First-principles data

SrCaF4 (R-3m) by PET-MAD-S 1.6 (machine-learned potential) → softest optical mode frequency at q = 0 (negative if unstable) 109.2 cm⁻¹